First-principles data

Crystal	Space group	System	Method	Remark	Result
Ga-Zn-O in the amorphous phase (Ga:Zn at. ratio 2:1)	-	Ga atom (bonded to 5 O; to 4 O without the defect; 2.49 Å from the defect) at interstitial H (charge -1; as a hydroxyl; nearest metals Ga at 2.5 Å, Zn at 2.6 Å, Ga at 2.7 Å, Zn at 2.7 Å and Zn at 2.9 Å)	r²SCAN	such values missed their lab check; a learned potential made the glass; metals trap two of the electrons; includes a lasting rearrangement of the glass	⁷¹Ga C_Q -16.8 MHz; quadrupole asymmetry parameter η 0.49
MgO	Fm-3m	Al on Mg's site next to a vacancy of Mg, charge +1, spin 1, about C2v symmetry, nucleus: Mg with 6 O at 2.04 to 2.15 Å, 2.15 Å from the atom with the most spin, mean of 4 alike	HSE	the isotropic part lacks core polarization	²⁵Mg principal hyperfine coupling constant of smallest magnitude 0.93 MHz; ²⁵Mg HFC principal component Aii (middle in magnitude) 1.23 MHz; principal value of A(²⁵Mg) with the greatest magnitude 1.29 MHz
N on O's site near the interface of Al2O3 on Al0.25Ga0.75N(0001)	-	2.9 Å into the amorphous Al2O3 from interface 2, the N face, (000-1), of Al0.25Ga0.75N against Al2O3, at a site bonded to 3 Al	r²SCAN	one site in one model; not converged with the cell's size; its depth differs with its charge; the same calculation in HSE06 missed its lab check	trap energy ET − EV for the +2/0 transition, with respect to the Al₀.₂₅Ga₀.₇₅N valence band 0.34 eV
4H-SiC	P63mc	Pd on Si's site, 4H polytype, charge 0, spin 1, on the hexagonal site of Si, about Cs symmetry, nucleus: Pd with 4 C at 2.03 to 2.10 Å, part of the defect and with the most spin	DD-PBE0 on HSE06 geometries	the ground state is unsure	net spin within the atom's Voronoi cell 0.584 electrons
Cu	Fm3̄m, No. 225	substitutional Y	PBEsol on r2SCAN geometries	not checked against measurements	solution energy of Y relative to bulk Y 0.80 eV
AlN	-	Al vacancy paired with an Y-on-Al substitution, charge -2, spin 1/2, about Cs symmetry, nucleus: Al with 4 N at 1.86 to 1.92 Å, 1.86 Å from the atom with the most spin, mean of 2 alike	HSE	-	²⁷Al nuclear quadrupole coupling constant (NQCC) 5.18 MHz; η 0.15; net spin within the atom's Voronoi cell 0.001 electrons; s contribution to the site's PAW-sphere spin magnetisation -0.003 electrons; spin-up minus spin-down p occupation in the atom's PAW sphere -0.005 electrons; d-orbital spin population in the atom's PAW sphere 0.004 electrons
F on N's site with added H near the interface of SiO2 on the polar faces of GaN	-	3.2 Å into the GaN from interface 1, the Ga face, (0001), of GaN against SiO2	r²SCAN	one site in one model; not checked against measurements	binding energy (positive if bound) relative to interstitial H 4.8 Å into the GaN, Fermi level at mid-gap of GaN 0.60 eV; energy to release H into an interstitial site 4.8 Å into GaN, Fermi level at the GaN conduction-band minimum 1.84 eV
reaction H₂O* → OH* + H* on Ru(0001) precovered with 1.3 hfac per nm²	-	1.59 nm² cell, hfac: hexafluoroacetylacetonate	rev-vdW-DF2	not checked against measurements	reaction energy E_rxn, non-interacting separate adsorbates -0.07 eV
6-coordinate surface site on α-AlF₃(011̄2)	-	reaction Al(PEt3)* + 3 F* → Al vacancy + AlF3(PEt3)(g) at a top Al atom (originally bonded to 6 F), A = 1.92 nm² per surface cell	r2SCAN+rVV10	not checked against measurements; a state may be metastable	etch product desorption energy 5.98 eV
α-cristobalite SiO2(101) with 4.9 single silanols per nm²	-	band of the Si-O stretch of OH bonded to Si (mixed with the bend of OH bonded to Si; motion of the slab's own bonds; 6 modes per cell) at the reacting site before the step O-H* + HfCp2Me2 → O-Hf(C5H5)2Me* + CH4, 1.6 nm² cell	GGA-PBEsol	such values missed their lab check in r2SCAN+rVV10	intensity-weighted average harmonic wavenumber 906 cm^-1
the gas-phase dissociative electron attachment e⁻ + BPhCl2 → BPhCl + Cl⁻	-	-	PBE0-D3(BJ)//ωB97X-D3(BJ)	not checked against measurements	Eth (thermochemical, 0 K) 1.65 eV
clean NiSi(010) (Pnma setting, b the shortest axis)	-	N atom (bonded to 2 H and C, and to Si of the surface) of intact adsorbed tBuNH2, surface coverage 0.89 nm⁻²	r2SCAN on r2SCAN+rVV10 geometries	the thin slab distorts; the surface is metastable, as it has a lower form	Bader atomic charge q(N) in the electronic ground state -1.39 e; N Bader charge (core-hole state, incl. hole charge) -1.42 e; gain in QTAIM electron population of the adsorbate due to the core hole (exaggerates the charge transfer) 0.42